- C1 Cd1 Ti2 (space group No. 166): PET-OMat-S (machine-learned potential) (remark: without LO-TO splitting) top optical phonon 636 cm-1